Calculated properties

When the etch step COF2(g) → COF (on 1 Al and 1 O) + F (on 1 Al), with the surface's O-Al parted (COF2 breaking its C-F bond) on adsorbate-free amorphous Al₂O₃ (in-plane cell area of 1.11 nm²) is calculated with r2SCAN+rVV10 (remark: one patch of a glass that a learned potential made; the saddle covers only a later part of the step), the scissile F–C bond length in the transition structure is 1.79 Å.